Simulation summary

r2SCAN predicts that Ir₂NbV in P4/mmm has a calculated band gap with SOC of 0.00 eV.
r2SCAN gives Zr5Si2Se2 in Cmce a CIELAB lightness of 76, a CIELAB a* of 0.00, a b* value of 7 and a C*ab of 7.
HSE06 predicts that AgScS2 in R-3m has a calculated lowest direct bandgap of 2.88 eV and a calculated band gap with SOC of 2.41 eV.
r2SCAN predicts that Hf4Ni2Al5 in P2/m has an imaginary part of the dielectric constant due to interband transitions at 0.5 eV of 71, an imaginary part of the dielectric constant due to interband transitions at 0.75 eV of 53, an imaginary part of the dielectric constant due to interband transitions at 1 eV of 36, an imaginary part of the dielectric constant due to interband transitions at 1.25 eV of 28, an imaginary part of the dielectric constant due to interband transitions at 1.5 eV of 27 and an imaginary part of the dielectric constant due to interband transitions at 2 eV of 22.
r2SCAN gives BaIn₉Pt₂ in P6/mmm a R at λ = 450 nm of 67 %, a R at λ = 550 nm of 69 %, a R at λ = 633 nm of 72 % and a R at λ = 650 nm of 72 %.
r2SCAN+rVV10 gives ordered LiBaSb₀.₅P₀.₅ in P-6m2 a barium 5p occupation number per atom of 6.0, a Ba 5p-band center vs. VBM (occupied states) of -13.30 eV, an antimony 5s occupation number per atom of 1.7, a Sb 5s-band center vs. VBM (occupied states) of -8.03 eV, an antimony 5p occupation number per atom of 5.0 and a Sb 5p-band center vs. VBM (occupied states) of -1.18 eV.
r2SCAN gives La₄Pt₄Sr in I4/m a worst-axis resistivity scaling figure of merit ρ0 × λ of 33.1 ×10⁻¹⁶ Ω m².
r2SCAN predicts that GeNi₃Rh₄ in I4/mmm has a nearest-neighbour Ni–Rh distance of 2.54 Å and a nearest-neighbour Rh–Ge distance of 2.54 Å.